LDA gives BiPTe3 [R3m, rhombohedral] (remark: doubtful: the gap is so narrow that the bands may be inverted) an electron band mass of 0.12 m0.
r²SCAN predicts that Zr3Pt2NiSi3 [Imm2, orthorhombic] has a ρ of 8.239 g/cm³, a mean NN distance of 2.551 Å, an a of 4.244 Å, a b-axis length of 12.73 Å, a cell parameter along the c axis of 6.020 Å and a mean bond length between the Zr site and its 10 nearest neighbours of 2.844 Å.
rev-vdW-DF2 gives magnesium indium selenide [P-42m, tetragonal] a calculated lowest direct bandgap of 0.984 eV.
PBEsol gives Co5Cu3 [Pmm2] a total magnetic moment per atom of 1.00 Bohr magnetons per atom.
HSE06 predicts that Rb2MgMnF6 [P4/mmm, tetragonal] ((001) biaxial strain, ε = +1.5%) (remark: not the ground state) has a maximum spin magnetic moment on a single atom of 4.654 Bohr magnetons, an elastic strain energy of 2.147 meV/atom and an avg. in-plane stress (+ = tension) of 1.825 GPa.
PBEsol predicts that Sr3PSb [Pmmn, orthorhombic] has an onset energy of strong light absorption (abs. coeff. 10/μm) of 1.624 eV, a reflectance at 589 nm of 39.63 %, a refractive index at 589 nm of 3.723, a 589 nm extinction coefficient of 1.537, a refractive index at 193 nm of 1.157 and a 193 nm extinction coefficient of 1.632.
SevenNet-0 (machine-learned potential) gives Ba2NbO4 [I4/mmm, tetragonal] a lowest zone-centre optic mode frequency (negative when imaginary) of 74.77 cm^-1.
PBEsol predicts that BaAl2ZrO6 [P21/c, monoclinic] has a hole eff. mass (directional harmonic avg.) of 1.410 m0.